ZnIn2Sn [P4/mmm] by r2SCAN → E_f 0.15 eV atom⁻¹
ordered In0.5Ga0.5Sn [P4/mmm] by r2SCAN → E_f 0.16 eV atom⁻¹
Ba3ScPu2O9 [P-3m1] by r2SCAN → E_f -3.34 eV atom⁻¹
Ga2HfF6 [P-3m1] by r2SCAN+rVV10 → E_f -2.98 eV atom⁻¹
NaAg5Cl6 [C2/m] by r2SCAN → E_f -0.88 eV atom⁻¹
HfTiNb [C2/m] by r2SCAN → E_f 0.06 eV atom⁻¹
Ba2PbB2S6 [C2/m] by r2SCAN+rVV10 → E_f -1.28 eV atom⁻¹
Nb3FeB7 [Cmcm] by r2SCAN → E_f -0.65 eV atom⁻¹
CaCu6Si2 [P4/mmm] by r2SCAN → E_f -0.21 eV atom⁻¹
AgSe2O5 [Pbcn] by r2SCAN → E_f -0.59 eV atom⁻¹
Na2CeCuF8 [P-1] by r2SCAN+U → E_f -3.14 eV atom⁻¹
BaSr3Cu8(BO3)8 [P222] by r2SCAN → E_f -2.10 eV atom⁻¹